First-principles data

Compound & Symmetry & Theory & C$_{abs}$/V of a small sphere in water (400–700 nm) [μm²/μm³] & C$_{abs}$/V of a small sphere in water (700–1350 nm) [μm²/μm³] \\
\hline
Sc4RhGa3 & Pmm2 & DFT (r2SCAN) & 19 & 5.7 \\
CaRuSn & No. 129 & DFT (r2SCAN) & 16 & 5.6 \\
Mg$_{3}$Pd$_{3}$Ga$_{2}$ & No. 63 & DFT (r2SCAN) & 25 & 2.6 \\
La$_{2}$Ir$_{2}$Zn$_{3}$ & No. 12 & DFT (r2SCAN) & 15 & 5.4 \\